Calculated properties

RPBE//rev-vdW-DF2 gives N2H4(ads) → NH2NH(ads) + H(ads) on Mo(110) at a N(CH3)2 precoverage of 2.7 nm⁻² (in-plane cell area 1.12 nm²) an activation energy (Ea) relative to the adsorbed reactant state of 0.55 eV, an Ea,rev (from separately adsorbed products) of 1.88 eV and a change in apparent activation energy relative to the clean surface, both measured from the gas phase of 0.31 eV.
optB88-vdW//rev-vdW-DF2 gives the reaction Ti(CH3C(CH3)O)* → Ti* + CH3C(CH3)O* on Si/Ti-terminated C54-TiSi2(131) (axes a < b < c) (remark: the same calculation in rev-vdW-DF2 missed its lab check) an activation energy (Ea) relative to the adsorbed reactant state of 1.33 eV.
r2SCAN+rVV10//rev-vdW-DF2 predicts that the reaction RuCp2* → Ru(Cp)* + (Cp)* on Ru(0001) precovered with 7.5 CO per nm² (A = 1.59 nm²) (remark: the same calculation in rev-vdW-DF2 missed its lab check on clean surfaces' barriers; DFT didn't follow the whole path) has an activation energy (Ea) relative to the adsorbed reactant state of 1.18 eV.
rev-vdW-DF2 predicts that the PF(a) → F(a) + P(a) dissociation step on the Al-terminated Ni2Al3(10-11) facet (remark: this method missed its lab check) has an activation energy (Ea) relative to the adsorbed reactant state of 0.39 eV.